GaIn3PAs3 (Cm), +2% (001) biaxial strain by SevenNet-0 (machine-learned potential) -> V/N 27.8 Å^3/atom
Cr4AgHgSe8 (F-43m), spins tetrahedral by DFT (LDA) -> magnetic moment per atom 0.00 μ_B/atom
Mg3Zn3Se5Te (P3m1) by DFT-r2SCAN -> V/N 25.5 Å^3/atom
CoTaZrSi2 (I-4m2) by DFT (LDA) (remark: doubtful: it includes the strain energy of another functional's geometry) -> formation energy -0.47 eV per atom